DFT results

With DD-PBE0 on HSE06 geometries, we obtain for Cl on C's site in 4H-SiC [P63mc] (4H polytype, charge +2, spin 1/2, on the hexagonal site of C, about Cs symmetry, nucleus: C with 4 Si at 1.88 to 1.89 Å, 4.38 Å from the atom with the most spin, mean of 3 alike) an isotropic ¹³C hyperfine coupling a of 23.1 MHz, an axial ¹³C hyperfine coupling b (A∥ = a + 2b) of 1.20 MHz and a net spin on the atom (in its Voronoi cell) of 0.014 electrons.